Simulation summary

Pb3Sn2Se5 [C2/m, #12]
functional: DFT (LDA)
remark: doubtful: it includes the strain energy of another functional's geometry
ΔH_f: -0.46 eV per atom

ordered Ga0.5Al0.5P [R3m, #160], (11-20) face, film 7.7 angstroms in thickness
functional: DFT-PBEsol
IP: 5.58 eV